Calculations on Mg on B's site next to N on B's site in h-BN (P63/mmc) (at the measured lattice, charge +1, atom: Mg with 4 N at 1.88 to 2.16 Å, part of the defect) with PBEsol ΔSCF on r2SCAN geometries (remark: such values missed their lab check, which had only other elements; the frozen core may make Mg's shifts 10 to 20% too large) yield a Mg 2p core-level shift with respect to Mg_B in the -1 charge state of 2.57 eV. With PBEsol ΔSCF on r2SCAN geometries, we obtain for Mg on C's site next to S on C's site in C (Fd-3m) (charge -2, atom: Mg with 9 C at 1.81 to 2.33 Å and 1 S at 2.18 Å, part of the defect) (remark: such values missed their lab check, which had only other elements; one k-point can split like atoms by about 0.3 eV; the frozen core may make Mg's shifts 10 to 20% too large) a Mg 2p core-level shift with respect to Mg_C in the -2 charge state of 1.33 eV. Calculations on a complex of a Sc dopant on a Ga site and a Mg dopant on a Ga site in wurtzite GaN (charge -1, atom: Mg with 4 N at 2.03 Å, part of the defect) with HSE06 ΔSCF on r2SCAN geometries (remark: such values missed their lab check, which had only other elements; the frozen core may make Mg's shifts 10 to 20% too large) yield a Mg 2p core-level shift with respect to Mg_Ga in the -1 charge state of 0.02 eV. Calculations on a complex of a Mg dopant on a Hf site and a C dopant on an O site in ZrHfO₄ (Pc) (polar orthorhombic phase, Hf and Zr in alternate (001) planes, charge -2, on the O site with 2 Hf at 2.04 to 2.14 Å and 1 Zr at 2.17 Å, atom: Mg with 6 O at 1.98 to 2.40 Å and 1 C at 2.21 Å, part of the defect) with PBEsol ΔSCF on r2SCAN geometries (remark: such values missed their lab check, which had only other elements; the frozen core may make Mg's shifts 10 to 20% too large) yield a Mg 2p core-level shift with respect to Mg_Hf in the -2 charge state of -0.35 eV.